Simulation summary

We ran r²SCAN on the (110) facet of W7Zr in Im-3m, #229 and found that its γ_surf is 3.14 J/m2. We ran r²SCAN on the (10-12) facet of anti-NiAs-type RhB and found that its γ_surf is 1.97 J/m2. We ran r²SCAN on the (11-20) facet of CdMg4Se5 in R3m, #160 and found that its γ_surf is 0.50 J/m2. We ran r²SCAN on the (11-20) facet of In2Mn2Ge in P-3m1, #164 and found that its γ_surf is 0.81 J/m2. We ran r²SCAN on the (21-31) facet of Ga5NiLu3 in P-62m, #189 (no spin) and found that its γ_surf is 1.50 J/m2. When the (001) facet of SnCdAsP in I212121, #24 (another cut) is calculated with r²SCAN (remark: may be polar), the γ_surf is 0.98 J/m2. We ran r²SCAN on the (11-20) facet of CoMnGe in P63mc, #186 (remark: perhaps lowered by a distortion) and found that its γ_surf is 1.57 J/m2. When the (0001) surface of RhCu4 in R-3m is calculated with r²SCAN, the γ_surf is 1.63 J/m2.